DFT results

Q: What does r2SCAN meta-GGA give for fcc Cu Σ5(310)[001] STGB (Ru on a host site at the boundary) (Ru at one atom per 0.20 nm² of GB, loading along the GB normal at 0 K, no Poisson relaxation, 40-site bicrystal cell, narrowest dimension 3.6 Å, GB separation 12 Å, strain from clean bicrystal length L0, σ > 0 in tension)?
A: The normal stress (at 16.5% strain) is 18.4 GPa, the normal stress (at 17.25% strain) is 18.7 GPa and the normal stress (at 18% strain) is 14.3 GPa.